At the EAM (force field) level, Pt2Pd3 in Immm shows a Hill-averaged shear modulus GH of 64.01 GPa and an isotropic Young's modulus in the Voigt–Reuss–Hill (VRH) scheme of 177.5 GPa. At the SevenNet-0 (machine-learned potential) level, Th4O4Se3S in I4mm shows a Hill-averaged shear modulus GH of 45.35 GPa, an isotropic Young's modulus in the Voigt–Reuss–Hill (VRH) scheme of 119.8 GPa, a largest normal-mode wavenumber at the simulation cell's Brillouin-zone center of 477.1 cm⁻¹, a mixing energy relative to ThOSe and ThOS in the P4/nmm structure of 3.145 meV per atom, a Poisson's ratio νH in the Hill approximation of 0.321 and a polycrystalline longitudinal sound velocity of 4.335 km s⁻¹. At the rigid-ion Morse (force field) level, ScAl3O6 in R3 shows a Hill-averaged shear modulus GH of 111.8 GPa, an isotropic Young's modulus in the Voigt–Reuss–Hill (VRH) scheme of 291.8 GPa, a largest normal-mode wavenumber at the simulation cell's Brillouin-zone center of 877.8 cm⁻¹, a mixing energy relative to Sc2O3 and Al2O3 in the R-3c structure of 87.48 meV per atom, a Poisson's ratio νH in the Hill approximation of 0.305 and a polycrystalline longitudinal sound velocity of 9.976 km s⁻¹. At the MACE-MPA-0+D3(BJ) (machine-learned potential) level, InGaAlAs3 in P3m1 shows a Hill-averaged shear modulus GH of 27.45 GPa, an isotropic Young's modulus in the Voigt–Reuss–Hill (VRH) scheme of 72.52 GPa, a stiffness matrix element C11 of 114.9 GPa, a stiffness matrix element C12 of 49.15 GPa, a stiffness matrix element C13 of 38.46 GPa and a stiffness matrix element C33 of 125.8 GPa.